Computed values

formula & symmetry & theory & mean Bader charge (Ca) [e] & mean Bader charge (Au) [e] & mean Bader charge (Ga) [e] \\
\hline
intermetallic Ca₂Au₃Ga & #8 & r2SCAN & 1.44 & -1.00 & 0.13 \\